Within DD-RSH-CAM, Ti$_{\mathrm{i}}$ in cubic La$_{2}$O$_{3}$ (space group Ia-3, no. 206) is found to have a distance from the Ti atom to its nearest neighbour, O (charge +4) of 1.78 Å, a distance from the Ti atom to its nearest neighbour, O (charge +3) of 1.91 Å, a distance from the Ti atom to its nearest neighbour, O (charge +2) of 2.05 Å, a distance from the Ti atom to its nearest neighbour, O (charge +1) of 2.34 Å and a distance from the Ti atom to its nearest neighbour, O (charge 0) of 2.21 Å.